CaAg3Sn3 (space group R-3); r2SCAN meta-GGA; unscreened plasma frequency 2.52 eV; Fermi velocity v_F (rms) 5.45 ×10⁵ m/s; resistivity–mean free path product (ρλ) 45.7 ×10⁻¹⁶ Ω m²; smallest intraband plasma frequency 2.32 eV; maximum plasma frequency 2.61 eV; product of resistivity and electron mean free path along the most favourable axis 42.9 ×10⁻¹⁶ Ω m²
Ca2As (space group #225); r2SCAN+rVV10; unscreened plasma frequency 3.45 eV; Fermi velocity v_F (rms) 5.70 ×10⁵ m/s; resistivity–mean free path product (ρλ) 23.6 ×10⁻¹⁶ Ω m²
Ca2Co2AlC (space group #71); r2SCAN meta-GGA; unscreened plasma frequency 2.62 eV; Fermi velocity v_F (rms) 3.02 ×10⁵ m/s; resistivity–mean free path product (ρλ) 24.1 ×10⁻¹⁶ Ω m²; smallest intraband plasma frequency 0.84 eV; maximum plasma frequency 3.29 eV; product of resistivity and electron mean free path along the most favourable axis 16.8 ×10⁻¹⁶ Ω m²
Ba6Te3SeBr2 (space group C2/m); r2SCAN+rVV10; unscreened plasma frequency 3.04 eV; Fermi velocity v_F (rms) 6.34 ×10⁵ m/s; resistivity–mean free path product (ρλ) 34.4 ×10⁻¹⁶ Ω m²; smallest intraband plasma frequency 2.88 eV; maximum plasma frequency 3.13 eV; product of resistivity and electron mean free path along the most favourable axis 32.6 ×10⁻¹⁶ Ω m²
Y2RuPdC (space group #123); r2SCAN meta-GGA; unscreened plasma frequency 5.09 eV; Fermi velocity v_F (rms) 5.98 ×10⁵ m/s; resistivity–mean free path product (ρλ) 11.8 ×10⁻¹⁶ Ω m²; smallest intraband plasma frequency 4.09 eV; maximum plasma frequency 6.66 eV; product of resistivity and electron mean free path along the most favourable axis 7.49 ×10⁻¹⁶ Ω m²
Zr3Co6Ge2 (space group Im-3m); r2SCAN meta-GGA; unscreened plasma frequency 2.07 eV; Fermi velocity v_F (rms) 1.73 ×10⁵ m/s; resistivity–mean free path product (ρλ) 25.3 ×10⁻¹⁶ Ω m²; current spin polarisation P 27 %
MgAu10 (space group #12); r2SCAN meta-GGA; unscreened plasma frequency 6.98 eV; Fermi velocity v_F (rms) 11.4 ×10⁵ m/s; resistivity–mean free path product (ρλ) 12.0 ×10⁻¹⁶ Ω m²; smallest intraband plasma frequency 6.80 eV; maximum plasma frequency 7.11 eV; product of resistivity and electron mean free path along the most favourable axis 11.6 ×10⁻¹⁶ Ω m²
Mg4Ag5Ga2 (space group #12); r2SCAN meta-GGA; unscreened plasma frequency 6.09 eV; Fermi velocity v_F (rms) 9.83 ×10⁵ m/s; resistivity–mean free path product (ρλ) 13.9 ×10⁻¹⁶ Ω m²; smallest intraband plasma frequency 5.77 eV; maximum plasma frequency 6.28 eV; product of resistivity and electron mean free path along the most favourable axis 13.2 ×10⁻¹⁶ Ω m²
UCoAl (space group #189); r2SCAN meta-GGA; unscreened plasma frequency 2.56 eV; Fermi velocity v_F (rms) 2.18 ×10⁵ m/s; resistivity–mean free path product (ρλ) 21.0 ×10⁻¹⁶ Ω m²; smallest intraband plasma frequency 1.93 eV; maximum plasma frequency 3.49 eV; product of resistivity and electron mean free path along the most favourable axis 12.6 ×10⁻¹⁶ Ω m²
A15 Mo3Pt (space group #223); r2SCAN meta-GGA; unscreened plasma frequency 4.82 eV; Fermi velocity v_F (rms) 3.80 ×10⁵ m/s; resistivity–mean free path product (ρλ) 9.60 ×10⁻¹⁶ Ω m²
La7Co2Bi3 (space group Cmmm); r2SCAN+rVV10; unscreened plasma frequency 2.45 eV; Fermi velocity v_F (rms) 3.27 ×10⁵ m/s; resistivity–mean free path product (ρλ) 29.7 ×10⁻¹⁶ Ω m²; smallest intraband plasma frequency 1.77 eV; maximum plasma frequency 3.05 eV; product of resistivity and electron mean free path along the most favourable axis 20.9 ×10⁻¹⁶ Ω m²
La4CO3 (space group #65); r2SCAN meta-GGA; unscreened plasma frequency 4.65 eV; Fermi velocity v_F (rms) 6.93 ×10⁵ m/s; resistivity–mean free path product (ρλ) 16.3 ×10⁻¹⁶ Ω m²; smallest intraband plasma frequency 4.50 eV; maximum plasma frequency 4.81 eV; product of resistivity and electron mean free path along the most favourable axis 15.3 ×10⁻¹⁶ Ω m²